DFT results

* C replacing Si near the SiO₂/4H-SiC interfaces on both polar faces (model 3), 6.4 Å deep in 4H-SiC from interface 2, SiO₂ on the (000-1) C face, 4-fold C-coordinated site: HISS (remark: one site in one model; shallow levels aren't counted) energetically favoured defect charge q throughout the energy gap of 4H-SiC 0.00 e